Simulation summary

Within DFT (PBEsol), Mo4W2TaAg in P4/mmm, tetragonal is found to have a volume of 15.9 Å³ per atom.